Task: estimate the r²SCAN result for the L12-ordered Au$_{3}$Cu (1 1 1) surface (thickness t = 4.6 Å).
Answer: surface energy 0.91 J/m2